At the r²SCAN with HSE06 band edges level, Pt on H-terminated diamond(110) (remark: this method failed its lab check) shows an Ec − EF at the interface of 4.86 eV and an EF − Ev at the interface of 0.44 eV.
According to r²SCAN+rVV10 with HSE06 band edges, the hexagonal InN(11-20)/tetragonal SnO(001) interface has an Ev(InN) - Ev(SnO) of -1.15 eV and an Ec(InN) - Ec(SnO) of -0.71 eV.
At the r²SCAN with hybrid band edges level, a-Tm0.7La0.3O1.5/GaN (remark: a learned potential made the glass; this method failed a lab check: barrier for electrons; 4f levels left out) shows a CBO (Tm0.7La0.3O1.5 minus GaN) of 1.441 eV.
At the HSE06 hybrid DFT level, Sn in place of Ge at the interface of NiGe(001) on Ge(001) (1.03×10¹⁴ per cm²) (remark: the contact is strongly strained; an idealized interface; the same calculation in r2SCAN failed its lab check) shows a dopant segregation energy (interface minus Ge bulk) of -0.56 eV, an E_seg (relative to bulk NiGe) of -0.53 eV and a partitioning energy (bulk NiGe minus bulk Ge) of -0.04 eV.
At the r²SCAN+rVV10 with HSE06 band edges level, rhombohedral Bi4Se3(0001)/rhombohedral GeTe(11-20) (remark: this method failed a lab check: a barrier's change between two metals on one substrate) shows an Ec − EF at the interface of 0.49 eV.
At the r2SCAN meta-GGA level, (010)-oriented HfSi2 contact on (001)-oriented silicon, with carbon substituted for silicon at the interface (1.69×10¹⁴ per cm²) (remark: another sort of site lies lower; the contact is strongly strained; a lone dopant may differ; an idealized interface; this method failed its lab check) shows an E(Si site, bulk HfSi2) − E(main interface site) of 1.22 eV and a relative energy of an interstitial in the bulk of HfSi2 (main interface site as zero) of 0.33 eV.
At the r²SCAN+rVV10 level, trigonal Ta2C(01-11) with a tetragonal Sn(100) overlayer shows a work of separation per unit area of 2.39 J/m2, a shortest interfacial contact distance of 2.43 Å and a contact potential difference Φ(Sn) − Φ(Ta2C) of -0.49 eV.
At the r²SCAN+rVV10 level, hexagonal LiO(10-10) with an orthorhombic GeSe(100) overlayer shows a work of separation per unit area of 0.27 J/m2, a shortest interfacial contact distance of 2.61 Å and an interface dipole potential of 0.34 eV.
At the r²SCAN+rVV10 with HSE06 band edges level, the cubic MgS(100)/X1-La2SiO5(100) interface shows an Ev(MgS) - Ev(La2SiO5) of 1.68 eV and an Ec(MgS) - Ec(La2SiO5) of -0.73 eV.
At the r²SCAN with HSE06 band edges level, the VCoSi/Si(111) interface (remark: this method failed its lab check) shows an Ec − EF at the interface of 0.61 eV and an EF − Ev at the interface of 0.51 eV.
At the r²SCAN+rVV10 level, orthorhombic Sb2S3(100) with a monoclinic As2Te3(001) overlayer shows a work of separation per unit area of 0.26 J/m2, a shortest interfacial contact distance of 3.12 Å and an interface dipole potential of -0.01 eV.
At the r2SCAN meta-GGA level, largely disordered ReTl/a-ZrO2, with 2 O/nm² at the interface (remark: a learned potential made the glass) shows a vacuum work function of the separated metal slab of 4.133 eV and an unrelaxed work of separation of 1.289 J/m2.
According to r²SCAN+rVV10, Pm-3m HoRh(110) on I4/mmm In(101) has a work of separation per unit area of 1.99 J/m2, a shortest interfacial contact distance of 2.64 Å and a contact potential difference Φ(HoRh) − Φ(In) of -0.22 eV.
According to r²SCAN+rVV10, δ-MoN-type MoN(10−11) covered by Ni(111) has an interface separation energy of 3.51 J/m2, an interfacial work of adhesion (bounded above by 2γ of the metal) of 3.51 J/m2, a contact angle θ of 65 deg and a vertical distance across the interface of 1.70 Å.
At the r²SCAN+rVV10 with HSE06 band edges level, the orthorhombic LaInO3(110)/hexagonal InGaO3(0001) interface shows an Ev(LaInO3) - Ev(InGaO3) of 0.14 eV and an Ec(LaInO3) - Ec(InGaO3) of 1.19 eV.
At the r2SCAN meta-GGA level, F interstitial at the NiGe(010)/Ge(001) interface (0.78×10¹⁴ per cm²) (remark: another sort of site lies lower; the Fermi level reaches a band edge; an idealized interface; this method failed its lab check) shows an n-SBH shift relative to the undoped interface of -0.06 eV.
According to r²SCAN with HSE06 band edges, the PdBi2/InAlAs2(001) interface (remark: this method failed its lab check) has an Ec − EF at the interface of 0.64 eV and an EF − Ev at the interface of 0.72 eV.
At the r2SCAN meta-GGA level, Ti2AlN on 6H-SiC(0001) shows an interfacial energy of -0.60 J/m2.
At the r²SCAN+rVV10 level, tetragonal HfO2(101) with a rhombohedral Ba3Nb2O8(0001) overlayer shows a work of separation per unit area of 0.89 J/m2, a shortest interfacial contact distance of 2.08 Å and an interface dipole potential of -3.43 eV.
At the r²SCAN+rVV10 level, fluorite-type SrF2(110) covered by Ir(111) (remark: this method failed a lab check: a work of adhesion's change between two substrates) shows an interface separation energy of 0.53 J/m2, an interfacial work of adhesion (bounded above by 2γ of the metal) of 0.53 J/m2 and a contact angle θ of 145 deg.
According to r2SCAN meta-GGA, the Hf3Si2/Si(111) interface has an interfacial energy of 1.03 J/m2.
According to r²SCAN+rVV10 with HSE06 band edges, a bilayer with WTe2 on top of MoSe2 has an Ec(WTe2) - Ec(MoSe2) of 0.171 eV.
At the r2SCAN meta-GGA level, platinum substitution for nickel at the NiGe(212)/Ge(001) interface (0.78×10¹⁴ per cm²) (remark: the Fermi level reaches a band edge; an idealized interface; this method failed its lab check) shows an n-SBH shift relative to the undoped interface of -0.01 eV.
At the r²SCAN+rVV10 level, R-3m Bi4Se3(0001) on P42/nmc HfO2(101) shows a shortest interfacial contact distance of 3.14 Å and an interface dipole potential of -0.12 eV.
According to r²SCAN+rVV10 with HSE06 band edges, the tetragonal ZnP2(001)/hexagonal BN(0001) interface has an Ev(ZnP2) - Ev(BN) of 1.57 eV and an Ec(ZnP2) - Ec(BN) of -1.83 eV.
At the r²SCAN+rVV10 with HSE06 band edges level, a bilayer with WSi2N4 on top of MoxW1−xSe2 (x = 0.5) shows an Ec(WSi2N4) - Ec(Mo0.5W0.5Se2) of 0.686 eV.
At the r²SCAN+rVV10 level, I41md NbAs(101) on I-4 BPO4(100) shows a shortest interfacial contact distance of 2.16 Å and an interface dipole potential of -0.71 eV.
According to r2SCAN meta-GGA, the ScPd2Ga/InGaP2(001) interface has an interfacial energy of 0.54 J/m2.
At the HSE06 with r²SCAN's spin-orbit shift level, a bilayer with PtSeS on top of PtSe2 shows a calculated bandgap of PtSe2 of 1.741 eV and a calculated bandgap of PtSeS of 2.111 eV.
According to r²SCAN+rVV10, I4/mmm In(101) on Fm-3m PbSe(111) (remark: this method failed a lab check: work of separation) has a work of separation per unit area of 0.53 J/m2.
At the r²SCAN with HSE06 band edges level, largely disordered TcZr/a-ZrO2, with 7 O/nm² at the interface (remark: a learned potential made the glass; doubtful) shows an EF − Ev at the interface of 4.118 eV.
According to r²SCAN+rVV10, monolayer GaSe on AuIn2(111) has an unrelaxed work of separation W_sep of 0.295 J/m2, an out-of-plane spacing between the 2D layer and the electrode of 3.112 Å, a work function Φ of the contact of 4.211 eV and an E_vac(with sheet) − E_vac(without sheet) of -0.111 eV.